First-principles data

DFT (PBEsol) gives Tl3TaSe4 (thallium tantalum selenide) (space group No. 217) (in the Tl3TaS4 lattice) a nearest-neighbor distance averaged over all atoms of 2.659 angstrom and a Se-site bond distance averaged over the first neighbor shell of 2.390 angstrom.
DFT (PBEsol) predicts that GaB2As3 (space group Imm2) (remark: without LO-TO splitting) has a highest-frequency Γ mode without LO–TO splitting of 643 cm⁻¹.
DFT (r2SCAN) predicts that RbAgSeTe2 (space group No. 15) has a density ρ of 5.254 g/cc, a nearest-neighbor distance averaged over all atoms of 2.882 angstrom, a lattice parameter a of 7.027 angstrom, a lattice constant b of 11.17 angstrom, a unit-cell edge length c of 8.703 angstrom and a lattice parameter β (conventional cell) of 102.5 degrees.
DFT (r2SCAN) gives GeMoCSn (space group No. 115) a density of states within about 0.2 eV of the Fermi energy of 0.420 states/eV per atom.